Calculated properties

## lithium and zirconium co-doped zinc blende GaN, 8.33 at.% Li and 16.7 at.% Zr on the cation sublattice, zero stress, one Ga₃₆Zr₈Li₄N₄₈ special quasirandom structure (SQS)
r2SCAN+rVV10 results
mean Bader charge on Ga atoms: 1.63 e
mean Bader charge on Li atoms: 0.88 e
mean Bader charge on Zr atoms: 2.27 e
mean Bader charge on N atoms: -1.67 e

## GaN in the NaCl (B1) structure containing 4.17% zinc and 4.17% tin on the metal sites, zero stress, one Ga₄₄Zn₂Sn₂N₄₈ special quasirandom structure (SQS)
r2SCAN+rVV10 results
mean Bader charge on Ga atoms: 1.76 e
mean Bader charge on Sn atoms: 2.26 e
mean Bader charge on Zn atoms: 1.22 e
mean Bader charge on N atoms: -1.76 e

## wurtzite GaN with 12.5% Mg and 4.17% W on the cation sublattice, zero stress, one Ga₄₀Mg₆W₂N₄₈ special quasirandom structure (SQS)
r2SCAN+rVV10 results
mean Bader charge on Ga atoms: 1.66 e
mean Bader charge on Mg atoms: 1.70 e
mean Bader charge on W atoms: 2.48 e
mean Bader charge on N atoms: -1.70 e